{"compound": "HfBeN2", "space_group": "P3m1, trigonal", "method": "r²SCAN", "ΔHf [eV per atom]": -1.5}
{"compound": "V2MnF6", "space_group": "C2/m, monoclinic", "method": "r2SCAN+U", "ΔHf [eV per atom]": -2.9}
{"compound": "Ge7Se", "space_group": "Cmcm", "method": "HSE", "ΔHf [eV per atom]": 0.0}
{"compound": "SrPbNdCoTi2O9", "space_group": "Ima2", "method": "r2SCAN+rVV10", "ΔHf [eV per atom]": -2.9}
{"compound": "B5As4P", "space_group": "I-4m2, tetragonal", "method": "HSE", "ΔHf [eV per atom]": -0.2}
{"compound": "Os6ReV", "space_group": "P-6m2, hexagonal", "method": "GGA-PBEsol", "ΔHf [eV per atom]": -0.1}
{"compound": "ZrSi", "space_group": "I41/amd", "method": "r²SCAN", "ΔHf [eV per atom]": -1.0, "experiment": "ZrSi (B27 orthorhombic, Pnma): formation enthalpy -35 kcal/mol"}
{"compound": "Ru2W9Ta3Ti", "space_group": "I4mm, tetragonal", "method": "r²SCAN", "ΔHf [eV per atom]": -0.2}
{"compound": "Mg5Zn3Se16", "space_group": "R-3", "method": "r2SCAN+rVV10", "ΔHf [eV per atom]": -0.8}
{"compound": "hexagonal CoBaO3", "method": "r²SCAN", "ΔHf [eV per atom]": -2.1}
{"compound": "OsRuReB6", "space_group": "P-3m1, trigonal", "method": "r²SCAN", "ΔHf [eV per atom]": -0.3}
{"compound": "ordered Hg0.5Zn0.5Se", "space_group": "Pna2_1, orthorhombic", "method": "HSE", "ΔHf [eV per atom]": -0.6}
{"compound": "CrAlGe", "space_group": "Fdd2", "method": "r²SCAN", "ΔHf [eV per atom]": 0.0}
{"compound": "HgTe2", "space_group": "Pa-3, cubic", "method": "r2SCAN+rVV10", "ΔHf [eV per atom]": 0.0}
{"compound": "Zn2Te3I4", "space_group": "P-3m1, trigonal", "method": "r2SCAN+D4", "ΔHf [eV per atom]": -0.3}
{"compound": "NbAlO3", "space_group": "Pca2_1, orthorhombic", "method": "r²SCAN", "ΔHf [eV per atom]": -2.9}